DFT results

Al₀.₇₅Sc₀.₂₅N (wurtzite), Si content 6.25% of cation sites, compensating cation vacancies 2.08% of cation sites, (0001) thin film under -3% biaxial strain, one quasirandom Al₃₂Sc₁₂Si₃N₄₈ supercell / DFT-PBEsol (remark: the same calculation in r2SCAN+rVV10 missed its lab check) / squared thickness-mode coupling factor k_t²: 6.6 %
Li-Sc co-doped wurtzite ZnO with 8.33% Li and 8.33% Sc on the cation sites, no applied stress, one SQS realization with cell contents Zn₄₀Li₄Sc₄O₄₈ / DFT-PBEsol (remark: not checked against measurements) / squared thickness-mode coupling factor k_t²: 8.1 %
wurtzite GaN doped with 25% Y on the cation sites, no applied stress, one SQS realization with cell contents Ga₃₆Y₁₂N₄₈ / DFT (LDA) (remark: not checked against measurements) / squared thickness-mode coupling factor k_t²: 9.2 %
Zn-Si co-doped wurtzite AlN with 16.7% Zn and 16.7% Si on the cation sites, (0001) thin film under -2% biaxial strain, one quasirandom Al₃₂Zn₈Si₈N₄₈ supercell / DFT-r2SCAN (remark: the same calculation in r2SCAN+rVV10 missed its lab check) / squared thickness-mode coupling factor k_t²: 1.9 %
Ca-Sn co-doped wurtzite GaN with 12.5% Ca and 12.5% Sn on the cation sites, no applied stress, one SQS realization with cell contents Ga₃₆Ca₆Sn₆N₄₈ / DFT (LDA) (remark: not checked against measurements) / squared thickness-mode coupling factor k_t²: 4.0 %
B-substituted wurtzite AlN (25% of all cation sites) with substitution limited to every second c-plane cation layer, variable-cell relaxation to zero stress, Al₃₆B₁₂N₄₈ supercell / DFT (LDA) (remark: the same calculation in r2SCAN+rVV10 missed its lab check) / squared thickness-mode coupling factor k_t²: 6.8 %
wurtzite Ga₀.₇₅Sc₀.₂₅N doped with 2.08% In on the cation sites, no applied stress, one SQS realization with cell contents Ga₃₅Sc₁₂InN₄₈ / DFT-r2SCAN (remark: not checked against measurements) / squared thickness-mode coupling factor k_t²: 6.3 %
Ca-Sn co-doped wurtzite GaN with 8.33% Ca and 8.33% Sn on the cation sites, no applied stress, one SQS realization with cell contents Ga₄₀Ca₄Sn₄N₄₈ / DFT-PBEsol (remark: not checked against measurements) / squared thickness-mode coupling factor k_t²: 2.8 %
wurtzite AlN with B on 8.33% of the cation sites and Lu on 8.33% of the cation sites, stress-free, one quasi-random Al40B4Lu4N48 cell / DFT-PBEsol (remark: the same calculation in r2SCAN+rVV10 missed its lab check) / squared thickness-mode coupling factor k_t²: 8.3 %
wurtzite AlN with Mg and Zr substituting for 12.5% and 12.5% of all cations, respectively, and occupying entire [0001] cation columns, variable-cell relaxation to zero stress, Al₃₆Mg₆Zr₆N₄₈ supercell / DFT-r2SCAN (remark: the same calculation in r2SCAN+rVV10 missed its lab check) / squared thickness-mode coupling factor k_t²: 10.5 %
wurtzite Al₀.₇₅Sc₀.₂₅N doped with 16.7% Ga on the cation sites, no applied stress, one SQS realization with cell contents Al₂₈Sc₁₂Ga₈N₄₈ / DFT (LDA) (remark: the same calculation in r2SCAN+rVV10 missed its lab check) / squared thickness-mode coupling factor k_t²: 15.0 %
wurtzite GaN doped with 33.3% La on the cation sites, (0001) thin film under +2% biaxial strain, one quasirandom Ga₃₂La₁₆N₄₈ supercell / r2SCAN+rVV10 (remark: not checked against measurements; functionals disagree widely) / squared thickness-mode coupling factor k_t²: 5.9 %
Mg-Zr co-doped wurtzite GaN with 16.7% Mg and 16.7% Zr on the cation sites, no applied stress, one SQS realization with cell contents Ga₃₂Mg₈Zr₈N₄₈ / DFT-HSE06 (remark: not checked against measurements) / squared thickness-mode coupling factor k_t²: 9.8 %
wurtzite Al₀.₇₅Sc₀.₂₅N doped with 4.17% In on the cation sites, no applied stress, one SQS realization with cell contents Al₃₄Sc₁₂In₂N₄₈ / DFT-PBEsol (remark: the same calculation in r2SCAN+rVV10 missed its lab check) / squared thickness-mode coupling factor k_t²: 15.7 %
Ca-V co-doped wurtzite AlN with 16.7% Ca and 8.33% V on the cation sites, no applied stress, one SQS realization with cell contents Al₃₆Ca₈V₄N₄₈ / DFT-r2SCAN (remark: the same calculation in r2SCAN+rVV10 missed its lab check) / squared thickness-mode coupling factor k_t²: 6.6 %
wz-GaN:Sc (16.7 at.% of cations) with Sc in unbroken [0001] columns, variable-cell relaxation to zero stress, Ga₄₀Sc₈N₄₈ supercell / DFT-HSE06 (remark: not checked against measurements) / squared thickness-mode coupling factor k_t²: 4.1 %
wurtzite Al₀.₆₇Sc₀.₃₃N doped with 16.7% B on the cation sites, (0001) thin film under -2% biaxial strain, one quasirandom Al₂₄Sc₁₆B₈N₄₈ supercell / r2SCAN+rVV10 (remark: this method missed its lab check) / squared thickness-mode coupling factor k_t²: 8.4 %
wurtzite Al₀.₆₇Sc₀.₃₃N doped with 16.7% Y on the cation sites, no applied stress, one SQS realization with cell contents Al₂₄Sc₁₆Y₈N₄₈ / DFT (LDA) (remark: the same calculation in r2SCAN+rVV10 missed its lab check) / squared thickness-mode coupling factor k_t²: 33.1 %
wurtzite AlN doped with 8.33% Lu on the cation sites, no applied stress, one SQS realization with cell contents Al₄₄Lu₄N₄₈ / DFT-r2SCAN (remark: the same calculation in r2SCAN+rVV10 missed its lab check) / squared thickness-mode coupling factor k_t²: 8.6 %
wurtzite AlN doped with 12.5% B on the cation sites, no applied stress, one SQS realization with cell contents Al₄₂B₆N₄₈ / DFT-HSE06 (remark: the same calculation in r2SCAN+rVV10 missed its lab check) / squared thickness-mode coupling factor k_t²: 5.0 %
wurtzite AlN with Mg on 16.7% of the cation sites and Si on 16.7% of the cation sites, (0001) film at 0% biaxial strain, one quasi-random Al32Mg8Si8N48 cell / DFT (LDA) (remark: the same calculation in r2SCAN+rVV10 missed its lab check) / squared thickness-mode coupling factor k_t²: 7.9 %
wurtzite ZnO doped with 25% Ca on the cation sites, (0001) thin film under +1% biaxial strain, one quasirandom Zn₃₆Ca₁₂O₄₈ supercell / r2SCAN+rVV10 (remark: not checked against measurements) / squared thickness-mode coupling factor k_t²: 22.0 %
Ca-Si co-doped wurtzite AlN with 16.7% Ca and 16.7% Si on the cation sites, (0001) thin film under 0% biaxial strain, one quasirandom Al₃₂Ca₈Si₈N₄₈ supercell / DFT-r2SCAN (remark: the same calculation in r2SCAN+rVV10 missed its lab check) / squared thickness-mode coupling factor k_t²: 2.5 %
wurtzite AlN doped with 20.8% B on the cation sites, no applied stress, one SQS realization with cell contents Al₃₈B₁₀N₄₈ / DFT-HSE06 (remark: the same calculation in r2SCAN+rVV10 missed its lab check) / squared thickness-mode coupling factor k_t²: 3.4 %